Computed values

formula	space group	functional	result
C3 Ta2 Ti1	Immm	SG4	density of states within about 0.2 eV of the Fermi energy 0.298 states/eV per atom
Mg6 S5 Se1	C2/m	r2SCAN meta-GGA	formation enthalpy -1.65 eV/atom